Computed values

Task: estimate the DFT (r2SCAN) result for LiNb8O9 (Pmmm).
Answer: magnetic moment per atom 0.00 Bohr magnetons per atom

Task: estimate the DFT (r2SCAN) result for EuAg23MgRh7F48 (P1) (remark: the magnetic order is undecided).
Answer: magnetic moment per atom 0.08 Bohr magnetons per atom

Q: What does DFT (r2SCAN) give for Hf12PbGe5C6 (P-62m)?
A: The magnetic moment per atom is 0.00 Bohr magnetons per atom.

Task: estimate the DFT (r2SCAN) result for ThCuBe (P63/mmc).
Answer: magnetic moment per atom 0.00 Bohr magnetons per atom